Calculated properties

| compound | symmetry | theory | average DOS within approximately ±0.4 eV of the Fermi level [states/eV per atom] |
|---|---|---|---|
| Mo2ZnO4 | P-1 | r2SCAN meta-GGA | 0.300 |